Calculated properties

* Zn3BeS4 (I-42m): DD-RSH-CAM with spin-orbit coupling calculated lowest direct band-to-band transition energy minus band gap in DD-RSH-CAM 0.00 eV
* Y2MoO6 (P2/c): DD-RSH-CAM with spin-orbit coupling calculated lowest direct band-to-band transition energy minus band gap in DD-RSH-CAM 0.03 eV